DFT results

## gas-phase oxidative addition Rh(MeC(NMe)2)(CO)2 + SiH2Cl2 → Rh(MeC(NMe)2)(SiH2Cl)Cl(CO)2, Me-amd: N,N'-dimethylacetamidinate
ωB97X-D3(BJ) results
Hirshfeld charge on the Rh in the first reactant: 0.22 e
Si-Cl distance (reacting bond in the second reactant): 2.04 Å
Si-Cl Mayer bond order (reacting bond in the second reactant): 1.18
Hirshfeld charge on the Si in the second reactant: 0.35 e